With PBE, we obtain for Y2Pd2In [P4/mbm, #127] a volumetric mass density of 7.50 g/cm³, an energy above the lowest-energy combination of other phases of -11 meV atom⁻¹, an E_coh per atom of 4.49 eV per atom and a DOS(EF) of 0.58 per eV per atom. Calculations on MnPO4 [C2/c] with r²SCAN+U+rVV10 yield a net magnetization of 0.00 Bohr magnetons per atom. With r2SCAN, we obtain for MgZr4Nb5 [P4/mmm, #123] a volumetric mass density of 6.90 g/cm³, an E_coh per atom of 5.62 eV per atom and a DOS(EF) of 1.33 per eV per atom. With r²SCAN+rVV10, we obtain for Mn2Tl15S3 [R-3m, #166] a mean atomic volume of 26.6 A^3/atom. With r²SCAN+rVV10, we obtain for UMnCN [Pnma] a mean atomic volume of 11.6 A^3/atom. Calculations on Na3GdCl6 [P2_1/c, #14] with r²SCAN+rVV10 yield a mean atomic volume of 24.6 A^3/atom. With HSE06, we obtain for Y2MoO6 [C2/m] a theoretical lowest direct bandgap of 2.91 eV. With r2SCAN, we obtain for BaB2C2 [I4/mcm] a ΔEf of -0.30 eV per atom.